Computed values

B3LYP-D4/C-PCM with 12 explicit outer waters run on aqueous [Sc(NO3)(H2O)5]²⁺ ion, pentagonal bipyramidal, singlet, ligand bound by 2 O; ligand, in any protonation state: nitrate (remark: a species may have a lower form) finished: mean coordination bond length ⟨Sc–O_lig⟩ = 2.300 Å, mean bond length ⟨Sc–Ow⟩ = 2.150 Å, number of hydrogen bonds donated to outer-sphere water molecules = 10, number of HOH···solute hydrogen bonds from the outer waters = 2